First-principles data

TASK on r2SCAN geometries predicts that GaP (space group F-43m) doped with 3.9×10²⁰ cm⁻³ Mg occupying 1.56% of the Ga sublattice (periodic dopants in charge state q = 0, undoped lattice parameters from r2SCAN, w/o SOC) (remark: not checked against measurements) has a computed band gap E_g of the undoped host of 2.368 eV.
PBEsol gives the band of the antisymmetric deformation of CH3 bonded to C (2 modes per cell) at the reacting site after the step O-H* + SiMe3(OEt) → O-SiMe2(OEt)* + CH4 on amorphous SiO2 slab bearing 4.1 OH per square nanometer of surface (simulation cell of 1.5 nm²) (remark: such values missed their lab check in r2SCAN+rVV10; one small patch, and a learned potential made the glass; the product may have lower forms) an intensity-weighted band centre (harmonic) of 1408 cm^-1.
r2SCAN on HSE06 geometries predicts that nickel at an interstitial site neighboring a substitutional tin dopant in Si-I (charge +1, spin 1/2, about Cs symmetry, nucleus: Sn with 4 Si at 2.51 to 2.66 Å and 1 Ni at 2.52 Å, part of the defect, 2.52 Å from the atom with the most spin) (remark: sensitive to the k-mesh; the isotropic part lacks core polarization) has an a_iso(¹¹⁹Sn) of -28.5 MHz and an anisotropic ¹¹⁹Sn hyperfine coupling constant b (A∥ = a + 2b) of -86.3 MHz.
r2SCAN predicts that hydrogen at an interstitial site neighboring an aluminum-on-silicon substitution in 3C-SiC [F-43m] (3C polytype, charge 0, Cs symmetry, atom: the defect's Al, with 1 H and 4 C as neighbours) has an ω_E (stiffest axis, all other atoms clamped) of 510 cm^-1, a middle principal Einstein frequency of the atom with the rest of the lattice held fixed of 496 cm^-1 and an Einstein wavenumber along the softest principal axis (all other atoms fixed) of 337 cm^-1.
HISS predicts that a gold-on-germanium substitution in rutile GeO2 (total magnetic moment 1 μB for q = 0 and 2 μB for q = -1) (remark: such barriers missed their lab check, and real ones can be far lower) has an electron capture barrier E_b (classical, CCD, initial charge state q = 0) of 0.05 eV, a Marcus-theory energy barrier to electron capture, initial charge 0 of 0.07 eV and a nonradiative hole capture barrier in the Marcus approximation, charge state -1 before capture of 0.66 eV.
HISS gives an N dangling bond (backed by two Ga and one Al) near the interface of Si3N4 on the polar faces of Al0.25Ga0.75N (1.0 Å inside Al0.25Ga0.75N from interface 2, Si3N4/Al0.25Ga0.75N on the (000-1) N face) (remark: one site in one model; a metastable level in HSE06; the defect moves or rebonds away from this site; a nearby site is lower; a lower state of another sort isn't counted; involves a charge at which the stack's own anions bond to each other; the same calculation in HSE06 failed its lab check on Si and SiC) an energy of the +1/0 transition level relative to the valence-band edge of Al0.25Ga0.75N of 2.33 eV.
r2SCAN with half a core hole predicts that an O atom (of a hydroxyl; neighbours Ga at 1.87 Å (which has 4 O), In at 2.21 Å (6 O); H at 0.964 Å; 0.96 Å from the defect) at interstitial H (charge +1; as a hydroxyl; nearest metals Ga at 2.4 Å, In at 2.7 Å, Ga at 3.3 Å, Zn at 3.5 Å and Ga at 3.7 Å) in amorphous InGaZnO4 of low density (4.75 g/cm³) (remark: such values missed their lab check; a learned potential made the glass) has a ΔE_onset (O K-edge XAS, relative to the same atom without the defect) of 2.63 eV and an O K-edge XAS centroid shift vs. the same atom in the defect-free structure of 1.62 eV.
PBEsol on r2SCAN geometries gives Sc migration by the vacancy mechanism in Nb [Im-3m] (on Nb's site, paired with a vacancy of Nb) (remark: the same calculation in r2SCAN missed its lab check on differences between solutes) an intrinsic diffusion activation energy (equilibrium vacancies) of 3.03 eV and an activation energy of diffusion at a fixed vacancy concentration of 0.17 eV.
HSE06 on r2SCAN geometries gives a Ga atom (bonded to 4 O; 2.47 Å from the defect) at an O vacancy holding two H (charge +2; as one H on metal and a hydroxyl; the missing O was bonded to 3 Ga; nearest metals Ga at 1.8 Å, Ga at 1.8 Å, Ga at 2.5 Å, Ga at 3.3 Å and Ga at 3.4 Å) in non-crystalline Ga-Zn oxide of metal composition Ga:Zn = 5:1 (remark: such values missed their lab check; a learned potential made the glass) a ⁷¹Ga NMR quadrupolar coupling parameter C_Q of -21.4 MHz.
HISS gives In-on-Si substitutional defect near the amorphous SiO2/amorphous InGaZnO4 heterointerface (2.1 Å from interface 1 in a-SiO2, coordinated by 4 O) (remark: one site in one model; a metastable level in HSE06; includes a wider rearrangement of the stack; involves a charge at which the stack's own anions bond to each other; not converged with the cell's size; its depth differs with its charge; the same calculation in HSE06 missed its lab check) a defect level (+1/0) above E_V of a-InGaZnO4 of 1.69 eV.
r2SCAN molecular dynamics gives one impact of a neutral 25 eV Ne atom on rearranged amorphous Si3N4 with F and NH (perpendicular incidence, path 1.77 Å from H lying 0.7 Å above the top and 1.30 Å from N lying at the top itself, slab temperature 0 K) (remark: one trajectory, not a mean; a learned potential made the glass) a Ne projectile depth at deepest penetration (from the topmost host atom, positive downward) of 0.43 Å, a projectile–F distance of closest approach of 1.90 Å, a projectile–H distance of closest approach of 1.64 Å, a projectile–N distance of closest approach of 1.53 Å, a projectile–Si distance of closest approach of 1.47 Å and a peak recoil kinetic energy of any single Si atom in the slab of 2.26 eV.
optB88-vdW on rev-vdW-DF2 geometries gives an ordered monolayer of the carboxylic acid C12H25NO2 (R-COOH → RCOO* + H*, R = 11-aminoundecyl, H* on a surface anion) on clean (101) facet of anatase-phase TiO2 (surface density 2.58 molecules per nm², 1 in each cell) (remark: this kind of calculation missed its lab check; such changes were mostly too negative) a coating-induced vacuum level shift without band bending of -1.32 eV.
RPBE on rescaled r2SCAN geometries predicts that chlorine at an interstitial site in ZrB2 [P6/mmm] (p(HCl) = p(H2) = 1 bar, assuming no compound formation) (remark: not checked against measurements) has a log₁₀ c_eq (dissolved Cl atoms per host atom, T = 100 °C) of -168.0, a log₁₀ c_eq (dissolved Cl atoms per host atom, T = 400 °C) of -95.6 and a log₁₀ c_eq (dissolved Cl atoms per host atom, T = 800 °C) of -61.9.
PBEsol on rescaled r2SCAN geometries predicts that cleavage on the (100) plane of BaF2 [Fm-3m] (fluorite-type structure, a cut that shares one atomic plane's atoms between the two sides, with F outermost on both sides) (remark: not checked against measurements) has a relaxed work of separation W_sep in the 1×1 surface cell (both surfaces combined) of 1.367 J m-2.
r2SCAN with half a core hole predicts that an O atom (neighbours Zn at 1.94 Å (which has 4 O), Zn at 1.95 Å (4 O), Zn at 2.00 Å (4 O), Zn at 2.16 Å (5 O)) in non-crystalline Ga-Zn oxide of metal composition Ga:Zn = 1:5 (sample 7, generated by quenching, no defect introduced, smeared by 1 eV, energy axis anchored to the peak position measured for ZnO) (remark: such values missed their lab check; a learned potential made the glass) has an O K-edge absorption threshold (taken at a cross-section of 0.25 Mb) of 531.97 eV, an O K-edge XAS intensity-weighted average energy (IWAE, 528–548 eV) of 538.45 eV, an O K-edge NEXAFS peak position (1st of 2) of 537.0 eV and an O K-edge absorption peak energy (2nd of 2 peaks) of 541.0 eV.
harmonic transition-state theory on optB88-vdW//rev-vdW-DF2 predicts that the reaction NiCp(NO)* → Ni(Cp)* + NO* on Ni/Si-terminated NiSi(111) precovered with 1.9 (Cp) per nm² (1.54 nm² cell) (remark: the same calculation in rev-vdW-DF2 missed its lab check on clean surfaces' barriers; may be too fast, as any rise to the separated fragments isn't counted) has a log10 of the forward rate constant in s⁻¹ at 200 °C of 8.2, a log10 of the forward rate constant in s⁻¹ at 300 °C of 9.0, a log10 of the forward rate constant in s⁻¹ at 400 °C of 9.5 and a log10 of the reactive sticking coefficient at 300 °C, neglecting site blocking by the layer of 0.0.
r2SCAN+rVV10 gives Sr/Sn co-substituted wurtzite GaN with cation-site fractions of 4.17% Sr and 4.17% Sn (fully relaxed, one Ga44Sr2Sn2N48 SQS, lowest unconstrained polarization switching pathway found for 48 f.u.) a V‡ per cation site of 24.04 Å^3, a c/a ratio at the transition state of 1.638 and a computed bandgap energy (at the transition state) of 1.48 eV.
PBEsol on rescaled r2SCAN geometries predicts that N trapped at a vacancy of Al in Ta2AlC [P63/mmc] (N next to 3 Al and 2 Ta) (remark: not checked against measurements; a site further from the vacancy may bind it more) has a binding energy of interstitial nitrogen to the vacancy excluding ZPE (positive for attraction) of -0.10 eV and a N–vacancy binding energy (relative to interstitial N, positive for attraction, with r2SCAN ZPE correction) of -0.10 eV.
r2SCAN ΔSCF predicts that an N atom (bonded to 5 Ti at 2.07 to 2.20 Å; 3.1 Å from the defect's centre; in the electrode's outer plane) at N on O's site (1.9 Å into the amorphous Al2O3 from the electrode's outer plane) in a stack of TiN(001)/amorphous Al2O3/TiN(001) with an excess of 5.2 O atoms nm⁻² (remark: atoms' shifts narrowly missed their lab check; one small model of the interface; the stack has a lower, rebuilt form) has a N 1s binding energy shift with respect to the same atom without the defect of -0.15 eV.
r2SCAN+rVV10//rev-vdW-DF2 predicts that the decomposition of adsorbed SiH3Br to adsorbed SiH2Br and adsorbed H on silicon-terminated HfSi(210) (indexed with b < c < a) (remark: not checked against measurements) has a ΔE_rxn (species adsorbed separately) of 0.09 eV.
transition-state theory on PBEsol gives a single W adatom on Ti(0001) under 3% of biaxial compression (remark: not checked against measurements; a lower route may have been missed; functionals disagree on its spin; the clean slab's structure differs between functionals; the prefactor is assumed, and may be tenfold off) a hop frequency per pathway in the easiest direction at 25 °C of 2.7e+08 s⁻¹, a hop frequency per pathway in the easiest direction at 100 °C of 2.5e+09 s⁻¹, a hop frequency per pathway in the easiest direction at 250 °C of 3.6e+10 s⁻¹ and a hop frequency per pathway in the easiest direction at 400 °C of 1.6e+11 s⁻¹.
r2SCAN ΔSCF on r2SCAN+rVV10 geometries predicts that a C atom (in C6H16HfN2; bonded to 3 H and N; one of 2 alike) of the adsorbed product of the step O-H* + O-Hf(NEtMe)3* → (O)2Hf(NEtMe)2* + HNEtMe (earlier: Hf(NEtMe)4 binds at O-H and loses NEtMe as HNEtMe) on amorphous Ta2O5 bearing 4.7 OH groups per square nanometer (0.79 nm⁻² coverage) (remark: its lab check passed, but had no case like this; one small patch, and a learned potential made the glass; the surface is metastable, as it has a lower form; the product may have lower forms) has a BE(C 1s) relative to E_vac of the surface prior to adsorption (single-line experimental calibration) of 290.35 eV.
HISS gives a titanium-on-hafnium substitution in ordered Hf0.5Zr0.5O2 [Pc] (total magnetic moment 2 μB for q = +2 and 1 μB for q = +1) (remark: the same atoms are lower as another defect) a configuration-coordinate difference ΔQ between the q = +2 and q = +1 equilibrium geometries of 2.96 amu^½ Å and a peak atomic displacement for the +2/+1 charge-state pair of 0.21 Å.
r2SCAN+rVV10 predicts that Sr/Si co-substituted wurtzite AlN with cation-site fractions of 12.5% Sr and 12.5% Si (stress-free, one Al36Sr6Si6N48 SQS, homogeneous ferroelectric reversal along the path through the layered-hexagonal nonpolar reference) (remark: this method missed its lab check; real films switch at far lower fields) has an intrinsic E_c from the steepest slope of the path (forward) of 41.7 MV/cm and an intrinsic E_c from the steepest slope of the path (backward) of 39.7 MV/cm.
RPBE at r2SCAN's lattice predicts that lithium at an interstitial site neighboring a zinc-on-gallium substitution in zincblende GaAs (charge state 0, C_2v symmetry) has a Li–As separation averaged over 4 neighbours of the defect's lithium atom (64-site supercell, single-k-point sampling) of 2.501 Å.
harmonic transition-state theory on r2SCAN+rVV10//rev-vdW-DF2 gives the surface reaction CFO_ads → CF_ads + O_ads on Ru(0001) with 9.8 × 10¹⁴ cm⁻² of preadsorbed O (A = 1.02 nm²) (remark: the same calculation in rev-vdW-DF2 missed its lab check on clean surfaces' barriers; the barrier may be too high, as the path starts above the reactants' lowest state; the layer rearranges into a higher form than its reference, and a lower one may exist) a log10 of the forward rate constant in s⁻¹ at 200 °C of -5.1, a log10 of the forward rate constant in s⁻¹ at 300 °C of -2.0, a log10 of the forward rate constant in s⁻¹ at 400 °C of 0.3 and a log₁₀(k_−1/s⁻¹), reverse step, per site with θ = 1 for each reacting adsorbate, T = 300 °C of -1.3.
r2SCAN ΔSCF on r2SCAN+rVV10 geometries gives a Cl atom (bonded to 2 Cu of the surface) of the adsorbed product of the step MoO2Cl2 → MoO2Cl* + Cl* on bare Cu(110) (coverage 0.93 per nm²) (remark: its lab check passed, but had no case like this; not fully relaxed in its magnetic state; the product may have lower forms) a Cl 2p3/2 binding energy (referenced to the Fermi level, calibrated to one measured line) of 198.05 eV.
PBEsol ΔSCF on HSE06 geometries predicts that a Ga atom (bonded to 4 N at 1.95 to 1.97 Å; 3.5 Å from the defect's centre; 3.9 Å into the Al0.25Ga0.75N from the interface at the N face (000-1) of Al0.25Ga0.75N) at interstitial H (charge +1; 5.1 Å into the Al0.25Ga0.75N from the interface at the N face (000-1) of Al0.25Ga0.75N) in a stack of Al0.25Ga0.75N capped with SiO2 on its polar surfaces (remark: atoms' shifts narrowly missed their lab check; one small model of the interface) has a Ga 2p binding energy shift with respect to the same atom without the defect of 0.29 eV, an initial-state contribution to the Ga 2p core-level shift relative to the same atom without the defect of 0.29 eV and a screening part of the defect-induced Ga 2p core-level shift (same atom, with vs. without the defect) of 0.00 eV.
r2SCAN+rVV10 gives a shorted capacitor of polar (Pca21) ZrO2 (001) between W(110) electrodes (8 cation planes thick, bcc W strained to fit the film, abrupt single-domain model, polarization counted from cubic fluorite, with 1/2 O removed and 1/2 N added for each outermost cation at its top interface, polarized away from the top interface) (remark: the same calculation in HSE06 missed its lab check) an electron SBH at the interface on the tail side of the polarization vector of 1.46 eV, an electron barrier height for polarization directed toward the interface of 1.90 eV, a hole barrier height for polarization directed away from the interface of 2.95 eV and a hole injection barrier at the electrode to which the polarization points of 2.51 eV.
HISS predicts that platinum at an interstitial site in alpha-Al2O3 [R-3c] (total magnetic moment 1 μB for q = +3 and 0 μB for q = +2) (remark: the same atoms are lower as another defect; such values missed their lab check) has a PL FWHM (0 K, electron capture, initial charge +3) of 0.81 eV and a 0 K emission peak width (FWHM) for capture of a VBM hole by the +2 charge state of 0.74 eV.
PBEsol on HSE06 geometries predicts that an aluminum-on-silicon substitution neighboring an aluminum-on-silicon substitution in sinoite (Si2N2O) (charge +1, spin 3/2, about C1 symmetry, nucleus: Al with 1 O at 1.67 Å and 3 N at 1.79 to 1.89 Å, part of the defect, 1.88 Å from the atom with the most spin) (remark: not a gapped ground state in this method) has an aluminum-27 nuclear quadrupole coupling eQV_zz/h of -8.93 MHz and a Voronoi spin population of the atom of 0.000 electrons.
r2SCAN+rVV10 gives the etch step HCl(g) → Cl (on 1 Zr) + H (on 1 O), with the surface's Zr-F, Zr-F and Zr-F formed, and F-Zr, Zr-F and Zr-F parted (HCl splitting its H-Cl bond, starting over Zr and O) on fluorinated monoclinic ZrO2(-111), with 18.0 F per nm² (1.33 nm² cell) (remark: not checked against measurements; a higher saddle may lie on the way; the saddle covers only a later part of the step; the surface is metastable, as it has a lower form) an E_a (from the adsorbed state) of 0.95 eV, an E(TS) − E(separated reactants) of 0.57 eV and an overall activation energy (maximum energy increase from any state to any subsequent state) of 0.95 eV.